Calculated properties

aqueous conversion of [Al(C2H5O7P2)(H2O)4] (octahedral, singlet, ligand bound by 2 phosphoryl O, protonated at alcohol O and phosphoryl O) to [Al(C2H6O7P2)(OH)(H2O)4] (octahedral, singlet, ligand bound by 1 phosphoryl O, protonated at alcohol O and phosphoryl O ×2), balanced by liquid water; ligand, in any protonation state: 1-hydroxyethane-1,1-diphosphonate by r2SCAN-D4/SMD//B3LYP-D4 with no outer waters (remark: not checked against measurements) -> standard Gibbs energy change at 25 °C 15.7 kJ/mol
gas-phase dissociation SnH3(NHtBu) → SnH2(NHtBu) + H by r2SCAN-D4//ωB97X-D3(BJ) (remark: not checked against measurements) -> bond strength (BDE, 0 K) 2.86 eV